{"compound": "bare Ru(0001) versus amorphous SiO2 with 4.1 OH per nm²", "system": "initial uptake of (2,4-dimethylpentadienyl)(ethylcyclopentadienyl)ruthenium with no inhibitor, precursor at 10 Pa", "method": "transition-state theory on r2SCAN+rVV10 (no better than guessing on published processes)", "remark": "this method missed its lab check on sticking probabilities; first steps on ideal surfaces, not a film's selectivity; one patch of a glass that a learned potential made; the limits are for a further step that takes 1 s or no time; the slab has a lower form; this approach missed its lab check on selectivity; uptake on Ru(0001) may be too high; uptake on SiO2 is rough", "lower limit of log10 r_uptake(Ru(0001)) − log10 r_uptake(SiO2) at 150 °C": 0.0, "log10(uptake rate on Ru(0001) / uptake rate on SiO2) at 150 °C, upper limit": 7.8}